Computed values

- SiGe (P63/mmc): PET-OMAD-S (machine-learned potential) formation energy 0.27 eV/atom
- BiMg$_{14}$LiO$_{16}$ (P4/mmm, #123): PBEsol lattice parameter along the a axis 8.583 Å, unit-cell parameter c 4.317 Å, volumetric mass density 4.241 g/cm^3, nearest-neighbor distance averaged over all atoms 2.054 Å